Computed values

[HSE06+BSE] Lu2ScF9 in R-3 (remark: doubtful): E_b (lowest direct exciton) = 2.376 eV, spectral position of the lowest-energy bright exciton = 6.298 eV, refractive index n at 589 nm with electron-hole interaction = 1.585